Computed values

crystal & system & method & remark & free energy of adsorption with harmonic vibrational contributions at 200 °C and 10 Pa [eV] & free energy of adsorption with harmonic vibrational contributions at 300 °C and 10 Pa [eV] & free energy of adsorption with harmonic vibrational contributions at 400 °C and 10 Pa [eV] \\
\hline
MoF5 on the (321) surface of molybdenum & - & RPBE//rev-vdW-DF2 & the same calculation in rev-vdW-DF2 missed its lab check on binding energies; some starts fell apart, so it may be short-lived & -1.78 & -1.48 & -1.19 \\
SiCl3OCH(CH2N(CH3)2)(CH3) adsorbed on Ni-terminated δ-Ni2Si(100) (axes b < a < c) & - & r2SCAN+rVV10//rev-vdW-DF2 & the same calculation in rev-vdW-DF2 missed its lab check on binding energies & -0.50 & -0.21 & 0.09 \\
NiCp(NO) adsorbed on Ni/Si-terminated NiSi(111) & - & RPBE//rev-vdW-DF2 & the same calculation in rev-vdW-DF2 missed its lab check on binding energies & 0.01 & 0.29 & 0.56 \\
C2H4 on Si-terminated hexagonal MoSi2(10-11) & - & RPBE//rev-vdW-DF2 & the same calculation in rev-vdW-DF2 missed its lab check on binding energies & 0.38 & 0.64 & 0.89 \\
CH3I adsorbed on the (110) facet of Al3Ti with Al as the terminating layer & - & r2SCAN+rVV10//rev-vdW-DF2 & the same calculation in rev-vdW-DF2 missed its lab check on binding energies & 0.64 & 0.85 & 1.06 \\
dmbd adsorbed on Al-terminated RuAl(100) & dmbd: 2,3-dimethylbutadiene & optB88-vdW//rev-vdW-DF2 & the same calculation in rev-vdW-DF2 missed its lab check on binding energies & -0.74 & -0.45 & -0.17 \\
HN(CH3)2 adsorbed on N/Ti-terminated TiN(100) & - & optB88-vdW//rev-vdW-DF2 & the same calculation in rev-vdW-DF2 missed its lab check on binding energies & 0.17 & 0.42 & 0.67 \\
Hacac adsorbed on Si-terminated PtSi(011) (axes b < a < c) & Hacac: acetylacetone (enol) & rev-vdW-DF2 & this method missed its lab check on binding energies & -0.51 & -0.21 & 0.08 \\
SiH3OC(CH3)(CHC(CH3)(O)) on Ir(211) & - & rev-vdW-DF2 & this method missed its lab check on binding energies; a lower, chelated state may have been missed; some starts fell apart, so it may be short-lived & -1.35 & -1.04 & -0.74 \\
Ni(CH2CHCH2)2 on the (111) surface of nickel & - & optB88-vdW//rev-vdW-DF2 & the same calculation in rev-vdW-DF2 missed its lab check on binding energies & -0.66 & -0.38 & -0.10 \\
Al(CH3CH(CH2)CH3)3 adsorbed on Al-terminated θ-CuAl2(001) & - & r2SCAN+rVV10//rev-vdW-DF2 & the same calculation in rev-vdW-DF2 missed its lab check on binding energies; some starts fell apart, so it may be short-lived & 0.07 & 0.36 & 0.66 \\
adsorbed SiCl3I on Si-terminated tetragonal WSi2(112) & - & r2SCAN+rVV10//rev-vdW-DF2 & the same calculation in rev-vdW-DF2 missed its lab check on binding energies & 0.74 & 0.99 & 1.24 \\
HCHO adsorbed on Si-terminated Mo5Si3(110) & - & RPBE//rev-vdW-DF2 & the same calculation in rev-vdW-DF2 missed its lab check on binding energies & 0.32 & 0.59 & 0.86 \\
CH3CH2I on the (110) surface of tungsten & - & rev-vdW-DF2 & this method missed its lab check on binding energies & -0.14 & 0.10 & 0.34 \\
cyclo[C(CHCH3)CHCHCHCH] ring adsorbed on Si-terminated IrSi(011) (b < a < c setting) & - & rev-vdW-DF2 & this method missed its lab check on binding energies & -0.75 & -0.45 & -0.14 \\
Si-terminated HfSi(210) slab with HfBr3 adsorbed (bulk axes b < c < a) & - & rev-vdW-DF2 & this method missed its lab check on binding energies & -2.59 & -2.31 & -2.03 \\
AlFI2 adsorbed on Al/Ir-terminated IrAl(110) & - & RPBE//rev-vdW-DF2 & the same calculation in rev-vdW-DF2 missed its lab check on binding energies; some starts fell apart, so it may be short-lived & -0.65 & -0.38 & -0.12 \\
SiH3N(CH3)2 adsorbed on the (111) facet of CoSi2 with Si as the terminating layer & - & optB88-vdW//rev-vdW-DF2 & the same calculation in rev-vdW-DF2 missed its lab check on binding energies & 0.38 & 0.66 & 0.94 \\
CH3Br on Al-terminated gamma-TiAl(110) & - & r2SCAN+rVV10//rev-vdW-DF2 & the same calculation in rev-vdW-DF2 missed its lab check on binding energies; the slab's lower magnetic state isn't used & 0.66 & 0.87 & 1.07 \\
NHNH on the (111) surface of copper & - & optB88-vdW//rev-vdW-DF2 & the same calculation in rev-vdW-DF2 missed its lab check on binding energies & 0.33 & 0.58 & 0.82 \\
adsorbed CO on Al/Co-terminated CoAl(110) & - & RPBE//rev-vdW-DF2 & the same calculation in rev-vdW-DF2 missed its lab check on binding energies & -0.73 & -0.50 & -0.27 \\
MoOCl4 adsorbed on the Mo/N-terminated (001) surface of β-Mo2N & - & optB88-vdW//rev-vdW-DF2 & the same calculation in rev-vdW-DF2 missed its lab check on binding energies; some starts fell apart, so it may be short-lived & -4.84 & -4.55 & -4.26 \\
SiH3N(CH3)2 adsorbed on the (10-12) facet of NbSi2 with Si as the terminating layer & - & rev-vdW-DF2 & this method missed its lab check on binding energies; some starts fell apart, so it may be short-lived & -0.25 & 0.05 & 0.35 \\
RuF5 adsorbed on Ru/Si-terminated CsCl-type RuSi(110) & - & r2SCAN+rVV10//rev-vdW-DF2 & the same calculation in rev-vdW-DF2 missed its lab check on binding energies; some starts fell apart, so it may be short-lived & -3.32 & -3.08 & -2.84 \\
CH2NH adsorbed on Si/Ti-terminated Ti5Si3(0001) & - & rev-vdW-DF2 & this method missed its lab check on binding energies; the program warned about an electronic state & -1.52 & -1.25 & -0.98 \\
adsorbed HI on Al/Ni-terminated NiAl(110) & - & optB88-vdW//rev-vdW-DF2 & the same calculation in rev-vdW-DF2 missed its lab check on binding energies; some starts fell apart, so it may be short-lived & 0.56 & 0.76 & 0.96 \\
SiCl3OCH(CH3)2* on Si-terminated C54-TiSi2(111) & - & r2SCAN+rVV10//rev-vdW-DF2 & the same calculation in rev-vdW-DF2 missed its lab check on binding energies & 0.75 & 1.02 & 1.28 \\
Al(CH3)Cl2 on the (111) surface of rhodium & - & optB88-vdW//rev-vdW-DF2 & the same calculation in rev-vdW-DF2 missed its lab check on binding energies & -0.76 & -0.50 & -0.24 \\
CoH(PF3)4 on the (0001) surface of cobalt & - & r2SCAN+rVV10//rev-vdW-DF2 & the same calculation in rev-vdW-DF2 missed its lab check on binding energies & 0.61 & 0.88 & 1.15 \\
atomic F adsorbed on Al/Rh-terminated RhAl(110) & - & RPBE//rev-vdW-DF2 & the same calculation in rev-vdW-DF2 missed its lab check on binding energies & -3.34 & -3.15 & -2.96 \\
Si-terminated TiSi(210) slab with CH3 adsorbed (bulk axes b < c < a) & - & optB88-vdW//rev-vdW-DF2 & the same calculation in rev-vdW-DF2 missed its lab check on binding energies & -0.70 & -0.45 & -0.20 \\
(CH3)3CNH2 adsorbed on the (10-12) facet of TaSi2 with Si as the terminating layer & - & r2SCAN+rVV10//rev-vdW-DF2 & the same calculation in rev-vdW-DF2 missed its lab check on binding energies & 0.08 & 0.34 & 0.60 \\